1. thermal ALD growth of NiSi on Ni,Si-terminated NiSi (010) (b < a < c) with Ni(CH$_2$CHCH$_2$)$_2$ as the first reactant and SiH$_3$CH$_3$ as the second, doses: 10 Pa for 2 s then 100 Pa for 10 s, with 5 s purges: a mean-field microkinetic model on optB88-vdW//rev-vdW-DF2 (worse than guessing on published processes) (remark: this model missed its lab check; growth from the precursor alone may be false; the precursor already loosens a ligand as it lands; the model has no sink for the precursor's carbon, so any that stays limits growth; saturation is unsure, as dense layers rebuild the surface; unlimited, CVD-like growth from an endless supply of gas, off the film's composition, with solid C favoured) net GPC (Ni, 300 °C) 24 atoms/nm², net GPC (Si, 300 °C) 48 atoms/nm², net GPC (Ni, 400 °C) 5200 atoms/nm², net GPC (Si, 400 °C) 8000 atoms/nm²